Relaxed structures from a DFT study of interstitial O at the Σ9 (221)[1-10] symmetric tilt grain boundary in diamond-cubic Si

They can include metastable forms and reference structures, such as a clean host or a free molecule. Learned potentials proposed many of the starting structures, and made any amorphous part.

A periodic cell (OSi204), relaxed in r2SCAN:
205
Lattice="11.549 0 0 0 11.549 0 0 0 31.0026" pbc="T T T"
Si 2.9 6.939 0.265
Si 6.75 6.938 0.265
Si 10.602 6.943 0.261
Si 0.975 5.627 0.683
Si 4.824 5.626 0.684
Si 8.68 5.63 0.678
Si 0.977 10.056 1.247
Si 4.825 10.054 1.244
Si 8.676 10.054 1.245
Si 2.901 8.794 1.655
Si 6.751 8.794 1.653
Si 10.602 8.795 1.653
Si 2.901 1.538 2.099
Si 6.752 1.538 2.096
Si 10.602 1.537 2.099
Si 0.978 0.333 2.705
Si 4.826 0.332 2.701
Si 8.677 0.333 2.701
Si 0.979 4.843 2.908
Si 4.828 4.84 2.908
Si 8.687 4.846 2.9
Si 2.901 3.547 3.334
Si 10.606 3.547 3.334
Si 6.764 3.557 3.315
Si 2.903 8.053 3.898
Si 6.753 8.052 3.896
Si 10.604 8.052 3.896
Si 0.979 6.748 4.317
Si 4.828 6.748 4.313
Si 8.68 6.75 4.311
Si 0.978 11.223 4.925
Si 4.827 11.226 4.921
Si 8.678 11.224 4.92
Si 2.901 9.94 5.316
Si 6.752 9.943 5.306
Si 10.602 9.941 5.309
Si 2.901 2.895 5.638
Si 6.778 2.912 5.61
Si 10.612 2.893 5.638
Si 0.98 1.631 6.213
Si 8.685 1.64 6.195
Si 4.857 1.671 6.154
Si 0.982 6.103 6.596
Si 4.829 6.093 6.586
Si 8.683 6.097 6.585
Si 2.904 4.799 7.028
Si 6.76 4.802 7.019
Si 10.605 4.798 7.03
Si 2.908 9.316 7.567
Si 6.748 9.305 7.55
Si 10.597 9.306 7.553
Si 4.824 8.022 7.948
Si 0.971 8.032 7.969
Si 8.672 8.025 7.95
Si 4.894 1.046 8.417
Si 0.996 0.976 8.499
Si 8.693 0.973 8.472
Si 2.999 11.309 8.84
Si 6.763 11.239 8.903
Si 10.609 11.216 8.936
Si 2.904 4.15 9.308
Si 10.582 4.111 9.302
Si 6.758 4.152 9.297
Si 0.981 2.89 9.871
Si 4.842 2.912 9.861
Si 8.665 2.868 9.866
Si 0.906 7.315 10.191
Si 4.799 7.396 10.193
Si 8.638 7.383 10.192
Si 2.876 6.108 10.593
Si 6.723 6.109 10.581
Si 10.536 6.056 10.587
Si 3.183 10.838 11.129
Si 10.413 10.541 11.202
Si 6.709 10.605 11.186
O 1.729 10.225 11.472
Si 4.84 9.28 11.609
Si 8.546 9.255 11.622
Si 0.605 9.082 11.694
Si 0.998 2.216 12.165
Si 8.696 2.228 12.174
Si 4.91 2.343 12.19
Si 10.611 0.911 12.592
Si 6.766 0.955 12.606
Si 3.022 1.081 12.625
Si 2.88 5.446 12.81
Si 10.575 5.436 12.821
Si 6.763 5.494 12.812
Si 0.956 4.227 13.41
Si 8.654 4.233 13.419
Si 4.846 4.316 13.423
Si 0.871 8.463 13.933
Si 4.781 8.543 13.854
Si 8.626 8.541 13.874
Si 10.51 7.228 14.324
Si 2.854 7.272 14.263
Si 6.712 7.293 14.291
Si 2.902 0.161 14.803
Si 6.739 0.156 14.827
Si 10.588 0.159 14.825
Si 0.962 10.392 15.221
Si 4.813 10.394 15.245
Si 8.665 10.399 15.25
Si 0.949 4.609 15.769
Si 4.804 4.621 15.782
Si 8.628 4.585 15.781
Si 2.874 5.927 16.189
Si 6.725 5.928 16.202
Si 10.547 5.879 16.223
Si 2.88 1.49 16.744
Si 6.724 1.487 16.758
Si 10.582 1.5 16.751
Si 8.646 2.74 17.171
Si 0.96 2.756 17.161
Si 4.803 2.754 17.157
Si 0.964 10.018 17.588
Si 4.807 10.009 17.602
Si 8.661 10.015 17.605
Si 2.885 11.218 18.206
Si 6.73 11.21 18.211
Si 10.588 11.219 18.204
Si 2.88 6.711 18.413
Si 6.734 6.714 18.423
Si 10.579 6.707 18.427
Si 0.957 8.009 18.829
Si 4.805 8.003 18.84
Si 8.658 8.007 18.844
Si 0.96 3.501 19.403
Si 4.807 3.501 19.399
Si 8.658 3.499 19.407
Si 2.884 4.805 19.819
Si 6.733 4.803 19.822
Si 10.584 4.801 19.828
Si 2.886 0.329 20.425
Si 6.735 0.328 20.427
Si 10.588 0.329 20.424
Si 0.962 1.611 20.814
Si 4.811 1.611 20.812
Si 8.662 1.608 20.815
Si 0.961 8.661 21.135
Si 4.81 8.66 21.142
Si 8.661 8.662 21.144
Si 2.886 9.914 21.702
Si 6.735 9.914 21.705
Si 10.587 9.915 21.703
Si 2.888 5.459 22.093
Si 6.737 5.458 22.095
Si 10.587 5.457 22.1
Si 0.963 6.757 22.529
Si 4.812 6.756 22.532
Si 8.662 6.756 22.532
Si 0.965 2.244 23.058
Si 4.814 2.245 23.057
Si 8.664 2.243 23.059
Si 2.89 3.528 23.456
Si 6.739 3.527 23.457
Si 10.589 3.526 23.459
Si 2.89 10.565 23.981
Si 6.739 10.565 23.984
Si 10.59 10.566 23.982
Si 0.966 0.314 24.421
Si 4.815 0.314 24.42
Si 8.665 0.313 24.421
Si 0.967 7.408 24.808
Si 4.816 7.407 24.811
Si 8.666 7.407 24.811
Si 2.892 8.662 25.372
Si 6.741 8.661 25.373
Si 10.592 8.662 25.37
Si 2.893 4.162 25.7
Si 6.743 4.161 25.701
Si 10.592 4.161 25.703
Si 0.969 5.444 26.086
Si 4.818 5.443 26.088
Si 8.668 5.443 26.087
Si 0.97 0.969 26.695
Si 4.819 0.969 26.694
Si 8.668 0.968 26.695
Si 2.894 2.272 27.112
Si 6.744 2.272 27.113
Si 10.594 2.271 27.114
Si 2.895 9.317 27.673
Si 6.745 9.317 27.675
Si 10.595 9.318 27.672
Si 0.971 10.611 28.1
Si 4.82 10.611 28.099
Si 8.67 10.61 28.1
Si 0.972 6.105 28.304
Si 4.821 6.104 28.306
Si 8.671 6.105 28.305
Si 2.897 7.31 28.909
Si 6.746 7.309 28.91
Si 10.597 7.311 28.906
Si 2.897 3.018 29.354
Si 6.747 3.018 29.354
Si 10.597 3.017 29.355
Si 0.973 4.279 29.763
Si 4.822 4.278 29.764
Si 8.673 4.278 29.762
Si 0.974 11.399 30.324
Si 4.823 11.399 30.322
Si 8.674 11.398 30.323
Si 2.899 1.163 30.743
Si 6.749 1.161 30.741
Si 10.599 1.163 30.744

A periodic cell (OSi204), relaxed in r2SCAN:
205
Lattice="11.549 0 0 0 11.549 0 0 0 31.0026" pbc="T T T"
Si 2.876 6.942 0.265
Si 6.725 6.941 0.264
Si 10.575 6.941 0.263
Si 0.951 5.628 0.684
Si 4.8 5.628 0.683
Si 8.65 5.628 0.682
Si 0.954 10.058 1.246
Si 4.802 10.057 1.244
Si 8.653 10.057 1.244
Si 2.878 8.797 1.655
Si 6.727 8.797 1.653
Si 10.578 8.797 1.651
Si 2.881 1.544 2.097
Si 6.729 1.542 2.095
Si 10.583 1.546 2.092
Si 0.957 0.339 2.7
Si 4.804 0.338 2.7
Si 8.659 0.342 2.693
Si 0.955 4.844 2.909
Si 4.803 4.843 2.908
Si 8.653 4.842 2.906
Si 2.879 3.551 3.337
Si 6.728 3.55 3.332
Si 10.579 3.551 3.333
Si 2.881 8.055 3.898
Si 6.73 8.054 3.895
Si 10.581 8.053 3.893
Si 4.803 6.749 4.316
Si 0.957 6.751 4.316
Si 8.655 6.75 4.31
Si 0.96 11.231 4.919
Si 4.808 11.23 4.918
Si 8.665 11.235 4.909
Si 2.884 9.948 5.308
Si 10.586 9.947 5.297
Si 6.743 9.957 5.289
Si 2.879 2.899 5.643
Si 6.73 2.897 5.635
Si 10.581 2.897 5.637
Si 0.955 1.642 6.204
Si 4.805 1.643 6.199
Si 8.656 1.644 6.195
Si 0.957 6.097 6.592
Si 4.803 6.096 6.592
Si 8.656 6.098 6.584
Si 2.875 4.795 7.046
Si 6.73 4.801 7.024
Si 10.58 4.801 7.028
Si 6.757 9.332 7.529
Si 10.593 9.315 7.539
Si 2.889 9.316 7.554
Si 8.67 8.034 7.937
Si 4.839 8.056 7.912
Si 0.965 8.03 7.952
Si 0.954 0.998 8.488
Si 4.802 0.992 8.479
Si 8.655 0.993 8.475
Si 2.878 11.246 8.921
Si 6.731 11.247 8.913
Si 10.577 11.239 8.908
Si 6.724 4.142 9.302
Si 10.577 4.145 9.307
Si 2.874 4.153 9.337
Si 0.935 2.889 9.903
Si 4.799 2.895 9.868
Si 8.65 2.894 9.867
Si 4.874 7.448 10.149
Si 0.983 7.399 10.2
Si 8.674 7.376 10.173
Si 2.963 6.184 10.516
Si 6.758 6.108 10.567
Si 10.607 6.107 10.582
Si 10.539 10.515 11.16
Si 2.876 10.609 11.203
Si 6.728 10.597 11.191
Si 8.625 9.243 11.597
Si 0.955 9.287 11.607
Si 4.806 9.302 11.607
Si 0.798 2.096 12.168
Si 8.623 2.231 12.167
Si 4.772 2.274 12.174
Si 10.466 0.823 12.576
Si 2.833 0.975 12.612
Si 6.689 0.96 12.595
Si 3.251 5.609 12.725
Si 6.882 5.486 12.796
Si 10.589 5.464 12.806
O 2.19 4.383 12.926
Si 8.721 4.231 13.424
Si 5.026 4.281 13.401
Si 0.709 4.017 13.505
Si 0.955 8.538 13.845
Si 8.666 8.55 13.857
Si 4.827 8.564 13.856
Si 2.898 7.315 14.269
Si 6.75 7.293 14.27
Si 10.583 7.279 14.275
Si 10.559 0.141 14.829
Si 2.864 0.163 14.826
Si 6.725 0.176 14.823
Si 0.945 10.389 15.241
Si 4.804 10.416 15.244
Si 8.637 10.394 15.255
Si 4.796 4.621 15.743
Si 0.862 4.59 15.809
Si 8.626 4.622 15.775
Si 2.835 5.895 16.135
Si 6.705 5.94 16.189
Si 10.533 5.946 16.212
Si 10.562 1.499 16.75
Si 2.864 1.509 16.751
Si 6.718 1.508 16.753
Si 4.793 2.771 17.146
Si 0.933 2.75 17.201
Si 8.642 2.766 17.164
Si 0.939 10.018 17.599
Si 4.788 10.02 17.598
Si 8.632 10.015 17.608
Si 2.864 11.226 18.205
Si 6.711 11.226 18.207
Si 10.559 11.218 18.204
Si 2.853 6.696 18.376
Si 6.712 6.718 18.414
Si 10.554 6.727 18.43
Si 0.943 8.007 18.831
Si 4.777 8.001 18.82
Si 8.63 8.014 18.852
Si 0.937 3.501 19.429
Si 4.788 3.508 19.393
Si 8.639 3.508 19.405
Si 2.863 4.81 19.813
Si 6.712 4.81 19.817
Si 10.562 4.812 19.827
Si 2.865 0.333 20.425
Si 6.713 0.336 20.425
Si 10.564 0.333 20.424
Si 0.939 1.609 20.828
Si 4.789 1.618 20.808
Si 8.639 1.615 20.813
Si 0.943 8.663 21.136
Si 4.784 8.659 21.129
Si 8.635 8.668 21.149
Si 2.865 9.918 21.701
Si 6.707 9.918 21.7
Si 10.566 9.917 21.7
Si 2.867 5.465 22.088
Si 6.715 5.463 22.092
Si 10.565 5.465 22.099
Si 0.942 6.762 22.53
Si 4.791 6.761 22.528
Si 8.639 6.761 22.534
Si 0.942 2.246 23.067
Si 8.642 2.249 23.057
Si 4.791 2.25 23.054
Si 2.867 3.533 23.453
Si 6.716 3.532 23.454
Si 10.566 3.532 23.458
Si 2.868 10.569 23.981
Si 6.714 10.569 23.98
Si 10.568 10.569 23.98
Si 0.944 0.315 24.425
Si 4.792 0.32 24.418
Si 8.642 0.316 24.417
Si 0.945 7.412 24.809
Si 4.794 7.412 24.808
Si 8.642 7.412 24.812
Si 2.87 8.665 25.372
Si 6.718 8.666 25.372
Si 10.569 8.665 25.371
Si 2.87 4.167 25.698
Si 6.719 4.166 25.699
Si 10.569 4.166 25.701
Si 0.945 5.448 26.086
Si 4.795 5.448 26.086
Si 8.644 5.447 26.088
Si 0.946 0.971 26.697
Si 4.795 0.973 26.693
Si 8.645 0.971 26.692
Si 2.871 2.277 27.11
Si 6.721 2.276 27.11
Si 10.57 2.275 27.11
Si 2.873 9.321 27.674
Si 6.721 9.322 27.674
Si 10.572 9.321 27.673
Si 0.948 10.613 28.101
Si 4.797 10.615 28.099
Si 8.647 10.614 28.098
Si 0.949 6.108 28.305
Si 4.798 6.108 28.304
Si 8.647 6.108 28.305
Si 2.873 7.313 28.909
Si 6.722 7.313 28.909
Si 10.572 7.312 28.908
Si 2.874 3.022 29.351
Si 6.723 3.021 29.351
Si 10.573 3.022 29.351
Si 0.949 4.282 29.762
Si 4.799 4.282 29.762
Si 8.648 4.281 29.762
Si 0.953 11.402 30.324
Si 4.8 11.403 30.323
Si 8.651 11.402 30.322
Si 2.877 1.168 30.741
Si 6.726 1.166 30.74
Si 10.577 1.167 30.739

A periodic cell (OSi204), relaxed in r2SCAN:
205
Lattice="11.549 0 0 0 11.549 0 0 0 31.0026" pbc="T T T"
Si 2.875 6.933 0.29
Si 6.723 6.936 0.29
Si 10.572 6.933 0.29
Si 0.949 5.622 0.709
Si 4.8 5.622 0.708
Si 8.646 5.622 0.708
Si 0.949 10.043 1.258
Si 4.798 10.051 1.266
Si 8.648 10.051 1.266
Si 2.874 8.789 1.674
Si 6.723 8.794 1.673
Si 10.572 8.789 1.674
Si 2.873 1.532 2.116
Si 6.723 1.532 2.119
Si 10.573 1.532 2.116
Si 0.949 0.321 2.706
Si 4.798 0.329 2.721
Si 8.649 0.329 2.721
Si 0.949 4.833 2.93
Si 4.8 4.833 2.927
Si 8.646 4.833 2.927
Si 2.875 3.541 3.348
Si 10.571 3.541 3.348
Si 6.723 3.539 3.354
Si 2.875 8.043 3.913
Si 6.723 8.049 3.911
Si 10.571 8.043 3.913
Si 0.949 6.743 4.33
Si 4.802 6.743 4.326
Si 8.645 6.743 4.326
Si 0.949 11.202 4.913
Si 4.798 11.218 4.937
Si 8.649 11.218 4.937
Si 2.875 9.933 5.322
Si 6.723 9.94 5.32
Si 10.571 9.933 5.322
Si 2.876 2.884 5.645
Si 10.57 2.884 5.645
Si 6.723 2.884 5.655
Si 0.949 1.618 6.168
Si 4.799 1.631 6.216
Si 8.647 1.631 6.216
Si 0.949 6.089 6.603
Si 4.804 6.09 6.596
Si 8.642 6.091 6.597
Si 2.879 4.795 7.026
Si 6.723 4.79 7.042
Si 10.567 4.795 7.026
Si 2.877 9.299 7.566
Si 6.723 9.31 7.562
Si 10.569 9.299 7.566
Si 0.948 8.022 7.964
Si 4.805 8.022 7.957
Si 8.641 8.022 7.957
Si 0.948 0.95 8.422
Si 4.799 0.98 8.496
Si 8.647 0.98 8.496
Si 2.875 11.228 8.928
Si 6.723 11.232 8.938
Si 10.57 11.228 8.929
Si 2.882 4.144 9.299
Si 6.723 4.14 9.322
Si 10.564 4.144 9.299
Si 0.949 2.864 9.751
Si 4.799 2.886 9.883
Si 8.647 2.886 9.883
Si 0.948 7.392 10.208
Si 4.809 7.391 10.2
Si 8.637 7.391 10.2
Si 2.883 6.117 10.571
Si 6.723 6.1 10.604
Si 10.563 6.117 10.571
Si 2.879 10.575 11.209
Si 6.723 10.577 11.216
Si 10.567 10.575 11.21
Si 0.948 9.278 11.629
Si 4.798 9.269 11.63
Si 8.648 9.269 11.63
Si 0.948 2.169 11.992
Si 4.799 2.235 12.189
Si 8.647 2.235 12.189
Si 2.871 0.942 12.602
Si 6.723 0.939 12.621
Si 10.575 0.942 12.602
Si 2.892 5.455 12.785
Si 6.723 5.455 12.832
Si 10.553 5.455 12.785
Si 0.948 4.188 13.113
Si 4.799 4.244 13.431
Si 8.646 4.244 13.431
Si 0.948 8.541 13.876
Si 4.784 8.535 13.881
Si 8.662 8.535 13.881
Si 2.856 7.258 14.286
Si 6.723 7.286 14.291
Si 10.59 7.258 14.286
O 0.949 3.731 14.691
Si 6.723 0.152 14.85
Si 2.853 0.188 14.854
Si 10.593 0.188 14.854
Si 0.948 10.397 15.271
Si 4.78 10.404 15.266
Si 8.665 10.404 15.266
Si 4.796 4.617 15.795
Si 8.649 4.617 15.795
Si 0.948 4.608 16.09
Si 2.887 5.944 16.243
Si 6.723 5.93 16.211
Si 10.559 5.944 16.243
Si 2.861 1.517 16.803
Si 6.723 1.502 16.776
Si 10.585 1.517 16.803
Si 4.798 2.764 17.192
Si 8.649 2.764 17.192
Si 0.948 2.733 17.41
Si 0.948 10.023 17.633
Si 4.795 10.019 17.629
Si 8.65 10.018 17.629
Si 2.875 11.225 18.241
Si 6.723 11.222 18.232
Si 10.57 11.225 18.241
Si 6.723 6.715 18.442
Si 2.88 6.728 18.466
Si 10.566 6.727 18.466
Si 0.949 8.017 18.876
Si 4.806 8.017 18.88
Si 8.641 8.016 18.88
Si 4.799 3.507 19.436
Si 8.647 3.507 19.437
Si 0.949 3.496 19.593
Si 2.883 4.816 19.878
Si 6.723 4.811 19.853
Si 10.563 4.816 19.878
Si 2.876 0.329 20.466
Si 6.723 0.332 20.453
Si 10.571 0.329 20.466
Si 4.799 1.614 20.845
Si 8.647 1.614 20.845
Si 0.949 1.583 20.927
Si 0.949 8.666 21.179
Si 4.804 8.665 21.182
Si 8.642 8.665 21.182
Si 2.877 9.915 21.741
Si 6.723 9.924 21.742
Si 10.569 9.915 21.741
Si 2.881 5.469 22.145
Si 6.723 5.461 22.129
Si 10.565 5.469 22.145
Si 0.949 6.761 22.568
Si 4.805 6.763 22.575
Si 8.641 6.763 22.575
Si 0.949 2.234 23.147
Si 4.799 2.245 23.09
Si 8.647 2.245 23.09
Si 2.876 3.528 23.497
Si 6.723 3.528 23.488
Si 10.57 3.528 23.497
Si 2.875 10.565 24.021
Si 6.723 10.57 24.02
Si 10.571 10.565 24.021
Si 0.949 0.302 24.484
Si 4.798 0.316 24.454
Si 8.648 0.316 24.454
Si 0.949 7.409 24.845
Si 8.644 7.41 24.85
Si 4.802 7.41 24.85
Si 2.875 8.66 25.407
Si 6.723 8.666 25.41
Si 10.571 8.66 25.407
Si 2.876 4.162 25.738
Si 6.723 4.16 25.732
Si 10.57 4.162 25.738
Si 0.949 5.442 26.118
Si 4.801 5.443 26.121
Si 8.645 5.443 26.121
Si 0.949 0.964 26.745
Si 4.798 0.969 26.726
Si 8.648 0.969 26.727
Si 2.874 2.271 27.146
Si 6.723 2.271 27.142
Si 10.572 2.271 27.146
Si 2.874 9.315 27.706
Si 6.723 9.319 27.708
Si 10.572 9.315 27.706
Si 0.949 10.603 28.135
Si 4.798 10.61 28.128
Si 8.648 10.61 28.128
Si 0.949 6.103 28.334
Si 4.8 6.103 28.336
Si 8.646 6.103 28.336
Si 2.874 7.306 28.938
Si 6.723 7.309 28.939
Si 10.572 7.306 28.938
Si 2.874 3.017 29.383
Si 6.723 3.016 29.381
Si 10.572 3.017 29.384
Si 0.949 4.276 29.791
Si 4.799 4.275 29.791
Si 8.647 4.275 29.791
Si 0.949 11.394 30.348
Si 4.798 11.398 30.348
Si 8.648 11.398 30.348
Si 2.873 1.159 30.765
Si 6.723 1.16 30.767
Si 10.573 1.159 30.765

A periodic cell (OSi204), relaxed in r2SCAN:
205
Lattice="11.549 0 0 0 11.549 0 0 0 31.0026" pbc="T T T"
Si 2.886 6.933 0.259
Si 6.736 6.931 0.261
Si 10.585 6.931 0.261
Si 0.962 5.621 0.678
Si 4.81 5.621 0.678
Si 8.66 5.62 0.68
Si 0.96 10.048 1.245
Si 4.811 10.048 1.245
Si 8.66 10.049 1.241
Si 2.886 8.789 1.648
Si 6.736 8.788 1.648
Si 10.584 8.788 1.648
Si 2.886 1.532 2.099
Si 6.735 1.535 2.092
Si 10.586 1.535 2.092
Si 0.959 0.329 2.699
Si 4.812 0.329 2.699
Si 8.661 0.33 2.694
Si 0.963 4.84 2.899
Si 4.809 4.84 2.899
Si 8.66 4.84 2.902
Si 2.886 3.547 3.326
Si 6.734 3.549 3.32
Si 10.587 3.549 3.32
Si 2.886 8.051 3.889
Si 6.736 8.05 3.89
Si 10.585 8.05 3.89
Si 0.962 6.747 4.303
Si 4.811 6.747 4.303
Si 8.661 6.748 4.308
Si 0.96 11.226 4.917
Si 4.812 11.226 4.917
Si 8.661 11.227 4.912
Si 2.886 9.945 5.298
Si 6.737 9.943 5.299
Si 10.584 9.943 5.299
Si 2.886 2.901 5.629
Si 6.734 2.905 5.619
Si 10.588 2.905 5.619
Si 0.96 1.649 6.184
Si 4.813 1.649 6.184
Si 8.661 1.658 6.167
Si 0.962 6.099 6.575
Si 4.811 6.099 6.575
Si 8.661 6.101 6.583
Si 2.887 4.806 7.022
Si 6.736 4.804 7.018
Si 10.586 4.804 7.018
Si 2.887 9.318 7.542
Si 6.739 9.318 7.544
Si 10.584 9.318 7.544
Si 0.962 8.032 7.932
Si 4.812 8.031 7.932
Si 8.661 8.032 7.946
Si 8.661 1.024 8.438
Si 0.959 1.01 8.462
Si 4.814 1.01 8.462
Si 2.887 11.264 8.886
Si 6.751 11.272 8.878
Si 10.572 11.271 8.878
Si 2.887 4.167 9.306
Si 6.736 4.16 9.3
Si 10.587 4.16 9.3
Si 0.963 2.908 9.864
Si 4.811 2.907 9.864
Si 8.661 2.906 9.86
Si 0.959 7.405 10.175
Si 4.815 7.405 10.175
Si 8.662 7.402 10.192
Si 2.887 6.13 10.592
Si 6.735 6.121 10.581
Si 10.589 6.121 10.581
Si 6.766 10.634 11.145
Si 10.558 10.634 11.145
Si 2.887 10.62 11.155
Si 0.93 9.346 11.509
Si 4.845 9.346 11.509
Si 8.662 9.298 11.595
Si 0.963 2.252 12.169
Si 4.811 2.253 12.169
Si 8.662 2.252 12.166
Si 2.887 0.957 12.59
Si 6.739 0.96 12.596
Si 10.585 0.96 12.596
Si 2.887 5.465 12.821
Si 6.734 5.455 12.8
Si 10.59 5.455 12.8
Si 0.967 4.255 13.421
Si 4.808 4.255 13.421
Si 8.662 4.255 13.404
Si 0.905 8.621 13.722
Si 4.869 8.621 13.722
Si 8.662 8.537 13.84
Si 2.887 7.47 14.03
Si 6.725 7.288 14.243
Si 10.598 7.288 14.243
Si 2.887 0.157 14.813
Si 6.737 0.157 14.822
Si 10.586 0.157 14.822
Si 0.962 10.39 15.221
Si 4.812 10.39 15.221
Si 8.662 10.386 15.237
O 2.888 7.26 15.671
Si 0.954 4.587 15.789
Si 4.82 4.587 15.789
Si 8.662 4.625 15.763
Si 6.727 5.936 16.18
Si 10.596 5.936 16.18
Si 2.887 5.79 16.425
Si 2.888 1.48 16.752
Si 6.744 1.477 16.762
Si 10.58 1.477 16.762
Si 0.958 2.73 17.177
Si 4.817 2.729 17.177
Si 8.662 2.757 17.158
Si 0.968 9.969 17.581
Si 4.806 9.969 17.581
Si 8.662 9.988 17.596
Si 2.887 11.185 18.191
Si 6.731 11.18 18.202
Si 10.592 11.18 18.202
Si 6.734 6.689 18.418
Si 10.588 6.689 18.419
Si 2.887 6.611 18.599
Si 8.661 7.981 18.839
Si 0.968 7.968 18.855
Si 4.805 7.968 18.855
Si 0.956 3.463 19.427
Si 4.818 3.464 19.427
Si 8.661 3.479 19.406
Si 6.737 4.78 19.825
Si 10.586 4.78 19.826
Si 2.887 4.717 19.946
Si 2.887 0.294 20.416
Si 6.739 0.29 20.424
Si 10.584 0.29 20.424
Si 0.958 1.568 20.821
Si 4.816 1.568 20.821
Si 8.661 1.579 20.807
Si 8.661 8.631 21.145
Si 0.959 8.636 21.151
Si 4.814 8.635 21.151
Si 2.886 9.888 21.706
Si 6.74 9.885 21.713
Si 10.582 9.885 21.713
Si 6.736 5.434 22.1
Si 10.586 5.434 22.1
Si 2.886 5.415 22.178
Si 0.96 6.731 22.545
Si 4.813 6.731 22.546
Si 8.661 6.73 22.536
Si 0.96 2.212 23.065
Si 4.812 2.212 23.065
Si 8.661 2.217 23.053
Si 2.886 3.48 23.503
Si 6.736 3.5 23.456
Si 10.585 3.5 23.456
Si 2.886 10.543 23.985
Si 6.738 10.542 23.989
Si 10.583 10.542 23.989
Si 0.96 0.287 24.429
Si 4.813 0.287 24.429
Si 8.661 0.293 24.424
Si 0.959 7.387 24.82
Si 4.813 7.387 24.82
Si 8.661 7.385 24.814
Si 2.886 8.641 25.375
Si 6.738 8.64 25.379
Si 10.583 8.64 25.379
Si 2.886 4.131 25.732
Si 6.736 4.139 25.699
Si 10.585 4.139 25.699
Si 0.96 5.42 26.091
Si 4.812 5.42 26.091
Si 8.66 5.42 26.088
Si 0.96 0.949 26.701
Si 4.811 0.949 26.701
Si 8.66 0.952 26.697
Si 2.886 2.246 27.134
Si 6.735 2.254 27.114
Si 10.585 2.254 27.114
Si 2.886 9.302 27.674
Si 6.737 9.302 27.677
Si 10.584 9.302 27.677
Si 0.96 10.592 28.103
Si 4.811 10.592 28.103
Si 8.66 10.596 28.101
Si 0.96 6.089 28.305
Si 4.812 6.089 28.305
Si 8.66 6.088 28.304
Si 2.886 7.294 28.904
Si 6.737 7.294 28.908
Si 10.584 7.294 28.908
Si 2.885 3.004 29.366
Si 6.735 3.007 29.353
Si 10.585 3.007 29.353
Si 0.96 4.266 29.765
Si 4.811 4.266 29.765
Si 8.66 4.266 29.764
Si 0.961 11.389 30.323
Si 4.811 11.389 30.323
Si 8.66 11.39 30.321
Si 2.886 1.15 30.749
Si 6.735 1.153 30.739
Si 10.585 1.153 30.739
